tetragonal HfIr$_{2}$Cu intermetallic (space group I4/mmm); PBEsol; near-Fermi-level density of states (DOS, window half-width ≈ 0.2 eV) 0.762 states/eV per atom; mean Fermi speed 3.913 10⁵ m/s; Voigt–Reuss–Hill shear modulus 88.16 GPa; VRH Young's modulus 235.8 GPa; elastic tensor component C$_{11}$ 323.7 GPa; elastic tensor component C$_{12}$ 184.2 GPa
TiRuCoP2 (space group I-4m2); AM05; near-Fermi-level density of states (DOS, window half-width ≈ 0.2 eV) 0.536 states/eV per atom